DFT results

Q: What does hybrid DFT (HSE06) give for Pt₆AuIn (P4/mmm, tetragonal)?
A: The mean density of states in a window of roughly ±0.4 eV centred on E_F is 0.614 states/eV per atom.

Task: estimate the rev-vdW-DF2 result for a neutral silicon vacancy (next to 2 Hf, 9 Si and 3 Ti) in Hf₂TiNbSi₈ (C222, orthorhombic) (36-atom cell).
Answer: mean density of states in a window of roughly ±0.4 eV centred on E_F 0.376 states/eV per atom

Task: estimate the HSEsol result for Sr₄Pd₄Au₄As₄BiSb₃ (I4mm, tetragonal).
Answer: mean density of states in a window of roughly ±0.4 eV centred on E_F 0.326 states/eV per atom and mixing energy relative to SrPdAuAsSb and SrPdAuAsBi in the P4/nmm structure -2.648 meV per atom

Task: estimate the optB86b-vdW result for PtNi5Al6 (Pmmm).
Answer: mean density of states in a window of roughly ±0.4 eV centred on E_F 0.419 states/eV per atom

Q: What does DFT (PBEsol) give for gold-site platinum (6-fold site) in Au₇ZnIn₂Sb₂ (Fmmm, orthorhombic) (1 in 14) (remark: doubtful: it relaxed to a cell whose proportions differ from the given one's by over 8%)?
A: The mean density of states in a window of roughly ±0.4 eV centred on E_F is 0.352 states/eV per atom.

Q: What does HISS give for a neutral magnesium vacancy in Mg₃Ag₃Sn (P6₃/m, hexagonal) (28-atom cell)?
A: The mean density of states in a window of roughly ±0.4 eV centred on E_F is 0.244 states/eV per atom.

Task: estimate the DFT (r2SCAN) result for Pd₂Au₇ (P-31m, trigonal).
Answer: mean density of states in a window of roughly ±0.4 eV centred on E_F 0.338 states/eV per atom

Task: estimate the DFT (PBEsol) result for a neutral Pd-on-Se antisite in Pd2Se3 (R-3c) (30-atom cell).
Answer: mean density of states in a window of roughly ±0.4 eV centred on E_F 0.539 states/eV per atom

Task: estimate the hybrid DFT (HSE06) result for iron-site silver in full-Heusler Co₂FeAl (1 in 8).
Answer: mean density of states in a window of roughly ±0.4 eV centred on E_F 0.400 states/eV per atom, degree of spin polarisation around E_F -32.92 %, total spin moment m_s of the cell 39.66 μ_B and highest spin moment of any atom 3.204 μ_B

Task: estimate the DFT (PBEsol) result for a neutral silicon vacancy (next to 2 Pd, 6 Sc and 1 Si) in Sc₅Pd₄Si₆ (C2/m, monoclinic) (30-atom cell).
Answer: mean density of states in a window of roughly ±0.4 eV centred on E_F 0.467 states/eV per atom

Task: estimate the DFT (PBEsol) result for silicon-site germanium in Sr₂RuRhSi₂ (P-4m2, tetragonal) (25% Ge).
Answer: mean density of states in a window of roughly ±0.4 eV centred on E_F 0.528 states/eV per atom

Task: estimate the DFT (r2SCAN) result for lead-site arsenic in Yb₂Au₂Pb (P4/mbm, tetragonal) (1 in 6) (remark: doubtful: the average over energy may be far from the value at the Fermi level itself, and can even change the other way).
Answer: mean density of states in a window of roughly ±0.4 eV centred on E_F 4.806 states/eV per atom